Task: estimate the r²SCAN result for Ga2CaGeO6 in #15.
Answer: electrons per atom (filled shells, Ga 4s) 0.5, band centre from the valence band top (filled shells, Ga 4s) -5.44 eV, electrons per atom (filled shells, Ga 4p) 0.8, band centre from the valence band top (filled shells, Ga 4p) -3.30 eV, electrons per atom (filled shells, Ge 4s) 0.6 and band centre from the valence band top (filled shells, Ge 4s) -7.13 eV

Task: estimate the r²SCAN result for Al7Ag5 in #25.
Answer: mean Bader charge (Ag) -0.64 e and mean Bader charge (Al) 0.46 e

Task: estimate the r2SCAN+U result for Fe2Zn3O7 in #36.
Answer: mean Bader basin volume (Zn) 9.0 Å³, mean Bader basin volume (Fe) 6.9 Å³ and mean Bader basin volume (O) 11.1 Å³

Task: estimate the r²SCAN result for Al2Ni3Mg in #123.
Answer: nearest neighbours (Ni–Al) 2.43 Å and nearest neighbours (Mg–Ni) 2.69 Å

Task: estimate the r²SCAN result for KCu3O2(AsO4)2 in C2/m.
Answer: mean electron effective mass 2.30 m_e

Task: estimate the r²SCAN result for La2Pd6Ge in C2/m.
Answer: unscreened plasma energy of free electrons 3.43 eV, least unscreened plasma energy over polarisations 3.05 eV, lowest plasmon 10.44 eV, plasmonic quality −ε1/ε2 at 633 nm 0.05, sunlight absorbed by an opaque piece 46 % and daylight through a 10 nm film 30 %

Q: What does r²SCAN give for LaCaB12 in #123?
A: The interband ε2 (0.5 eV) is 14, the interband ε2 (0.75 eV) is 7.1, the interband ε2 (1 eV) is 1.9, the interband ε2 (1.25 eV) is 0.78, the interband ε2 (1.5 eV) is 0.40 and the interband ε2 (2 eV) is 0.53.

Task: estimate the r²SCAN result for 119Sn Mössbauer spectroscopy of Sn4RhY2 in #38.
Answer: mean isomer shift against CaSnO3 or SnO2 1.96 mm/s

Q: What does r²SCAN give for Sc3Rh5 in Cmmm?
A: The absorption of a small sphere in water (400 to 700 nm) is 15 μm²/μm³ and the absorption of a small sphere in water (700 to 1350 nm) is 5.1 μm²/μm³.

Task: estimate the r²SCAN result for Ga2PtSr3 in #62.
Answer: electrons per atom (filled shells, Pt 5d) 9.2, band centre from the Fermi level (filled shells, Pt 5d) -3.29 eV, electrons per atom (filled shells, Ga 4s) 1.6, band centre from the Fermi level (filled shells, Ga 4s) -5.99 eV, electrons per atom (filled shells, Ga 4p) 2.9 and band centre from the Fermi level (filled shells, Ga 4p) -1.52 eV

Task: estimate the r²SCAN result for bixbyite alumina in #206.
Answer: mean Bader charge (Al) 2.59 e and mean Bader charge (O) -1.73 e

Task: estimate the r²SCAN result for PdY2CaO6 in #14.
Answer: elastic constant (C46) 2.9 GPa

Q: What does r2SCAN+rVV10 give for Ta2ZrSe6 in #12?
A: The interband ε2 (3 eV) is 3.4 and the interband ε2 (5 eV) is 9.9.

Task: estimate the r2SCAN+U result for Mn2SrRb3F9 in #164.
Answer: electron density of states mass 0.50 m_e, effective density of conduction states at 300 K 8.8e+18 per cm³, distance to the next conduction band of its spin 1.54 eV, hole density of states mass 48 m_e, effective density of valence states at 300 K 8.3e+21 per cm³ and distance to the next valence band of its spin 0.00 eV

Q: What does r²SCAN give for PdTiTeO6 in P-31c?
A: The nearest neighbours (Te–O) is 1.93 Å, the nearest neighbours (Ti–O) is 1.97 Å and the nearest neighbours (Pd–O) is 2.26 Å.

Task: estimate the r²SCAN result for Au2Pd in #166.
Answer: reflectance (450 nm) 53 %, reflectance (550 nm) 61 %, reflectance (633 nm) 65 % and reflectance (650 nm) 66 %